DFT results

Compound & Symmetry & Method & Remark & ΔH$_{mix}$ relative to Cu$_3$TaSe$_4$ (P-43m) and Cu$_3$TaS$_4$ (P-43m) [meV atom⁻¹] \\
\hline
Cu$_3$S$_3$SeTa & No. 160 & r2SCAN+rVV10 & doubtful: it includes the strain energy of another functional's geometry & -2.753 \\